formula  space group  theory  result
Sr2NiPd3Sb4  P-4m2, tetragonal  r2SCAN  states at the Fermi level per eV per atom of its element (Sr 4d) 0.35; states at the Fermi level per eV per atom of its element (Ni 3d) 0.88; states at the Fermi level per eV per atom of its element (Pd 4d) 0.25; states at the Fermi level per eV per atom of its element (Sb 5s) 0.049; states at the Fermi level per eV per atom of its element (Sb 5p) 0.44
BaSrMnWO6  F-43m  r2SCAN+U  largest spin moment within a sphere 4.20 μB
MgRhSn2  Cmcm, orthorhombic  r2SCAN  mean Bader charge (Mg) 1.56 e; mean Bader charge (Rh) -1.52 e; mean Bader charge (Sn) -0.02 e
Zr2Be2Al  P4/mbm  r2SCAN  states at the Fermi level 0.53 per eV per atom
La3RuBi  Pm  r2SCAN+rVV10  mean Bader basin volume (La) 26.8 Å³; mean Bader basin volume (Ru) 28.6 Å³; mean Bader basin volume (Bi) 45.1 Å³
NbFe4Ga  F-43m, cubic  r2SCAN  bulk modulus 159 GPa
NaAgCuF5  C2/c, monoclinic  r2SCAN shifted to the HSE06 gap  onset of direct absorption at 10 per μm 1.07 eV; efficiency of an ideal solar cell 0.5 μm thick by direct absorption 30.5 %
CaZrIr4Si4  P4/mmm, tetragonal  r2SCAN  permittivity at 633 nm (ε1) 3.2; permittivity at 633 nm (ε2) 15
Ag5SiTe6  C2/m, monoclinic  r2SCAN+rVV10  permittivity at 633 nm (ε1) -1.0; permittivity at 633 nm (ε2) 8.4
NiCu5Al2  Pbam, orthorhombic  r2SCAN  states at the Fermi level 0.37 per eV per atom
V4GaC2  Cmcm, orthorhombic  r2SCAN  states at the Fermi level 0.55 per eV per atom
Ag5SbO5  C2/m, monoclinic  r2SCAN  electron mass (at 19° from [101]) 0.57 m_e; electron mass (along b) 0.59 m_e; electron mass (at 13° from [10−1]) 1.3 m_e
Ag4TeSe2  P1, triclinic  r2SCAN  energy of formation -0.08 eV/atom
Sr2InSbTe5  Cmc2_1, orthorhombic  r2SCAN+rVV10  mean Bader charge (Sr) 1.50 e; mean Bader charge (In) 0.77 e; mean Bader charge (Sb) 0.66 e; mean Bader charge (Te) -0.89 e
Ba3UHf2O9  P-3m1, trigonal  r2SCAN+U  electron mass (in the ab plane) 0.74 m_e; electron mass (along c) 1.4 m_e
Sr3Zn2Bi4  C2/m, monoclinic  r2SCAN+rVV10  resistivity times mean free path along worst axis 134 ×10⁻¹⁶ Ω m²
Ag8Cr3O12I2  P6_3/m, hexagonal  r2SCAN shifted to the HSE06 gap  refractive index at 589 nm (across c) 2.77; refractive index at 589 nm (along c) 2.70
C18H16O2  P2_1/c, monoclinic  HSE06  calculated band gap 3.56 eV
Pd6Bi2P  Fm-3m, cubic  r2SCAN  states at the Fermi level 0.26 per eV per atom
V2PdPt  P4/mmm  r2SCAN  field gradient Vzz (V) 2.06 ×10²¹ V/m²; field gradient's asymmetry (V) 0.14; quadrupole coupling size (V) 2.59 MHz; highest NQR line (V) 0.554 MHz; field gradient Vzz (Pd) 1.06 ×10²¹ V/m²; field gradient's asymmetry (Pd) 0.00
SrLaNi2Sn4  Amm2, orthorhombic  r2SCAN  states at the Fermi level per eV per atom of its element (Sr 4d) 0.29; states at the Fermi level per eV per atom of its element (La 5d) 0.60; states at the Fermi level per eV per atom of its element (La 4f) 0.085; states at the Fermi level per eV per atom of its element (Ni 3d) 0.52; states at the Fermi level per eV per atom of its element (Sn 5s) 0.044; states at the Fermi level per eV per atom of its element (Sn 5p) 0.28
SrCrVO5  C2/c  r2SCAN+U  distance to the next valence band of its spin 0.14 eV
Ni3As2Se2  C2/m, monoclinic  r2SCAN  reflectance (450 nm) 52 %; reflectance (550 nm) 60 %; reflectance (633 nm) 62 %; reflectance (650 nm) 63 %
V4GeC2As  P-6m2  r2SCAN  volume 11.8 Å³/atom